According to DFT-PBEsol, orthorhombic WRhAl<sub>2</sub> [Cmmm] has a density of states within about 0.4 eV of the Fermi level of 0.525 states/eV per atom, a shear modulus (Hill average) of 77.97 GPa, a Young's modulus (Hill average) of 207.6 GPa, a Poisson's ratio (Hill average) of 0.331, a longitudinal speed of sound in a polycrystal of 5.566 km/s and a transverse speed of sound in a polycrystal of 2.798 km/s.
At the r2SCAN+rVV10 level, a Mn dopant on a Ta site (Mn<sub>Ta</sub>) in C15 TaV<sub>2</sub> (1 out of 8) shows a density of states within about 0.4 eV of the Fermi level of 1.147 states/eV per atom, a spin polarisation near the Fermi level of -7.94 %, a net spin moment of the cell of 0.885 μB and a largest spin moment on one atom of 3.319 μB.
At the DFT (r2SCAN) level, Ag substituting for Rh in MnRhPt6 [I4/mmm] (1 in 4) (remark: doubtful) shows a density of states within about 0.4 eV of the Fermi level of 0.976 states/eV per atom and a largest spin moment on one atom of 4.120 μB.
According to mBJ, monoclinic BaSiS<sub>3</sub> [C2/m] has a median energy of the optical transitions of 7.780 eV.
According to DFT-PBEsol, a Cd dopant on an Ir site (Cd<sub>Ir</sub>) in pyrite-type IrO<sub>2</sub> (6.25% Cd-doped) has a density of states within about 0.4 eV of the Fermi level of 0.596 states/eV per atom.
At the HSE06+D3 level, a free-standing 2D crystal of orthorhombic WMoSSe<sub>3</sub> [Pmc2<sub>1</sub>] (2-layer stack) shows a mean distance to the nearest neighbour of 2.447 Å, a height between the outermost atoms of 9.903 Å and a mean spacing of the layers of 6.536 Å.
According to EAM (force field), tetragonal Au<sub>4</sub>Al<sub>3</sub>(110) surface [I4/mmm] (7.3 Å thick layer) has a surface energy of 0.91 J/m².
According to HISS, Li substituting for Si in In2Si2O7 [Fd-3m] (1 in 8) (remark: doubtful: the run may have ended in a false, metastable or unconverged electronic or spin state) has a computed widest gap near the Fermi level of 2.303 eV and a computed gap between filled and empty levels of 0.000 eV.